{"compound": "Al1 Cu3", "space_group": "Pmmm, no. 47", "method": "DFT (r2SCAN)", "field gradient Vzz (Al) [×10²¹ V/m²]": -0.63, "field gradient's asymmetry (Al)": 0.80, "quadrupole coupling size (Al) [MHz]": 2.23, "highest NQR line (Al) [MHz]": 0.610}
{"compound": "Ga1 Sc1 Y1", "space_group": "Pnma, no. 62", "method": "DFT (r2SCAN)", "field gradient Vzz (Y) [×10²¹ V/m²]": -2.56, "field gradient's asymmetry (Y)": 0.86, "field gradient Vzz (Sc) [×10²¹ V/m²]": -1.40, "field gradient's asymmetry (Sc)": 0.52, "quadrupole coupling size (Sc) [MHz]": 7.47, "highest NQR line (Sc) [MHz]": 1.56}
{"compound": "Cs2MgTiS4", "space_group": "Fddd", "method": "r²SCAN+rVV10", "field gradient Vzz (S) [×10²¹ V/m²]": 1.20, "field gradient's asymmetry (S)": 0.29, "quadrupole coupling size (S) [MHz]": 2.02, "highest NQR line (S) [MHz]": 1.02}
{"compound": "K3 Na1 Se6 Th2", "space_group": "C2/m, no. 12", "method": "r²SCAN+rVV10", "field gradient Vzz (Na) [×10²¹ V/m²]": 0.57, "field gradient's asymmetry (Na)": 0.05, "quadrupole coupling size (Na) [MHz]": 1.44, "highest NQR line (Na) [MHz]": 0.721, "field gradient Vzz (Th) [×10²¹ V/m²]": 12.0, "field gradient's asymmetry (Th)": 0.33}
{"compound": "GdMnB4", "space_group": "Pbam", "method": "DFT (r2SCAN)", "field gradient Vzz (Gd) [×10²¹ V/m²]": -3.95, "field gradient's asymmetry (Gd)": 0.51, "quadrupole coupling size (Gd) [MHz]": 121, "highest NQR line (Gd) [MHz]": 63.3, "field gradient Vzz (Mn) [×10²¹ V/m²]": 5.67, "field gradient's asymmetry (Mn)": 0.73}
{"compound": "La1 Sn1 Te3", "space_group": "C2/m, no. 12", "method": "r²SCAN+rVV10", "field gradient Vzz (La) [×10²¹ V/m²]": -3.68, "field gradient's asymmetry (La)": 0.90, "quadrupole coupling size (La) [MHz]": 18.3, "highest NQR line (La) [MHz]": 3.59, "field gradient Vzz (Sn) [×10²¹ V/m²]": -14.2, "field gradient's asymmetry (Sn)": 0.07}
{"compound": "Ag1 Ba2 In4 Pt3", "space_group": "P-4m2, no. 115", "method": "DFT (r2SCAN)", "field gradient Vzz (Ba) [×10²¹ V/m²]": -1.74, "field gradient's asymmetry (Ba)": 0.32, "quadrupole coupling size (Ba) [MHz]": 9.92, "highest NQR line (Ba) [MHz]": 5.04, "field gradient Vzz (Ag) [×10²¹ V/m²]": 9.95, "field gradient's asymmetry (Ag)": 0.00}
{"compound": "Ac1 Ba2 O6 Sb1", "space_group": "C2/m, no. 12", "method": "DFT (r2SCAN)", "field gradient Vzz (Ba) [×10²¹ V/m²]": -5.79, "field gradient's asymmetry (Ba)": 0.81, "quadrupole coupling size (Ba) [MHz]": 33.0, "highest NQR line (Ba) [MHz]": 18.2, "field gradient Vzz (Ac) [×10²¹ V/m²]": -11.8, "field gradient's asymmetry (Ac)": 0.51}
{"compound": "Au1 Cl1 O1", "space_group": "R-3, no. 148", "method": "DFT (r2SCAN)", "field gradient Vzz (O) [×10²¹ V/m²]": -11.8, "field gradient's asymmetry (O)": 0.31, "quadrupole coupling size (O) [MHz]": 7.31, "highest NQR line (O) [MHz]": 2.15, "field gradient Vzz (Cl) [×10²¹ V/m²]": 30.7, "field gradient's asymmetry (Cl)": 0.06}
{"compound": "alpha-CuNb2O6", "method": "DFT (r2SCAN)", "field gradient Vzz (Cu) [×10²¹ V/m²]": -17.4, "field gradient's asymmetry (Cu)": 0.24, "quadrupole coupling size (Cu) [MHz]": 92.7, "highest NQR line (Cu) [MHz]": 46.8}
{"compound": "TiSeS", "space_group": "R3m", "method": "r²SCAN+rVV10", "field gradient Vzz (S) [×10²¹ V/m²]": -0.48, "field gradient's asymmetry (S)": 0.00, "quadrupole coupling size (S) [MHz]": 0.811, "highest NQR line (S) [MHz]": 0.406}
{"compound": "C1 Sc2 Si2 W2", "space_group": "C2/m, no. 12", "method": "DFT (r2SCAN)", "field gradient Vzz (Sc) [×10²¹ V/m²]": 1.59, "field gradient's asymmetry (Sc)": 0.27, "quadrupole coupling size (Sc) [MHz]": 8.47, "highest NQR line (Sc) [MHz]": 1.80, "field gradient Vzz (W) [×10²¹ V/m²]": -31.4, "field gradient's asymmetry (W)": 0.22}